With r²SCAN+U+rVV10, we obtain for FeTeCl₇ (#1) an average Bader volume of Fe of 11.4 Å3, an average Bader volume of Te of 18.7 Å3 and an average Bader volume of Cl of 31.8 Å3.
Calculations on ordered Rb₀.₅K₀.₅InBr₂ (#10) with r²SCAN+rVV10 yield an average Bader volume of Rb of 28.4 Å3, an average Bader volume of K of 22.4 Å3, an average Bader volume of In of 32.7 Å3 and an average Bader volume of Br of 44.2 Å3.
With r²SCAN+U, we obtain for VP4O12 (C2/c) an average Bader volume of V of 6.8 Å3, an average Bader volume of P of 2.9 Å3 and an average Bader volume of O of 16.2 Å3.
With DFT (r2SCAN), we obtain for Ca₃Cu₂Sn₄ (#12) an average Bader volume of Ca of 15.1 Å3, an average Bader volume of Cu of 17.8 Å3 and an average Bader volume of Sn of 34.8 Å3.
Calculations on Cs₂Ba₂NpO₆ (#12) with r²SCAN+U yield an average Bader volume of Cs of 35.7 Å3, an average Bader volume of Ba of 25.6 Å3, an average Bader volume of Np of 14.3 Å3 and an average Bader volume of O of 17.4 Å3.
Calculations on Ba₃Zn₄Sn₄ (#71) with DFT (r2SCAN) yield an average Bader volume of Ba of 29.1 Å3, an average Bader volume of Zn of 22.2 Å3 and an average Bader volume of Sn of 35.3 Å3.
Calculations on Y₃Rh₂Zn₉ (#71) with DFT (r2SCAN) yield an average Bader volume of Y of 15.7 Å3, an average Bader volume of Rh of 20.7 Å3 and an average Bader volume of Zn of 17.0 Å3.
Calculations on Ta2NbCo9 (R-3m) with DFT (r2SCAN) yield an average Bader volume of Ta of 12.4 Å3, an average Bader volume of Nb of 12.2 Å3 and an average Bader volume of Co of 11.7 Å3.
With r²SCAN+U+rVV10, we obtain for Ni5(TeO3)4Cl2 (C2/c) an average Bader volume of Ni of 9.3 Å3, an average Bader volume of Te of 19.8 Å3, an average Bader volume of Cl of 28.4 Å3 and an average Bader volume of O of 12.7 Å3.
Calculations on Ti₆CoAl₂ (#189) with DFT (r2SCAN) yield an average Bader volume of Ti of 13.1 Å3, an average Bader volume of Co of 20.7 Å3 and an average Bader volume of Al of 23.0 Å3.
With DFT (r2SCAN), we obtain for Ca2Ni2Ge2N (C2/m) an average Bader volume of Ca of 13.1 Å3, an average Bader volume of Ni of 14.6 Å3, an average Bader volume of Ge of 22.7 Å3 and an average Bader volume of N of 13.9 Å3.
With r²SCAN+rVV10, we obtain for C₄H₉ClO₂S (#14) an average Bader volume of C of 9.1 Å3, an average Bader volume of H of 5.2 Å3, an average Bader volume of O of 17.4 Å3, an average Bader volume of S of 16.4 Å3 and an average Bader volume of Cl of 33.0 Å3.
Calculations on Sc₄PtCu₂Zn (#166) with DFT (r2SCAN) yield an average Bader volume of Sc of 11.3 Å3, an average Bader volume of Pt of 29.7 Å3, an average Bader volume of Cu of 21.2 Å3 and an average Bader volume of Zn of 22.7 Å3.
Calculations on Sc4Zr9Zn11 (Cmmm) with DFT (r2SCAN) yield an average Bader volume of Sc of 13.2 Å3, an average Bader volume of Zr of 18.1 Å3 and an average Bader volume of Zn of 21.5 Å3.
Calculations on Chevrel phase YbMo₆Se₈ with DFT (r2SCAN) yield an average Bader volume of Yb of 17.1 Å3, an average Bader volume of Mo of 14.2 Å3 and an average Bader volume of Se of 26.3 Å3.
Calculations on NbB (#62) with DFT (r2SCAN) yield an average Bader volume of Nb of 13.0 Å3 and an average Bader volume of B of 9.9 Å3.